DFT results

According to RPBE//rev-vdW-DF2, the reaction MoCl5* + B* → MoCl4* + BCl* on Mo(110) precovered with 23.2 B per nm² (1.12 nm² cell) (remark: this method puts whole depositions too far uphill; an adsorbed state may be short-lived) has a reaction energy at infinite separation of the adsorbed species of -2.36 eV.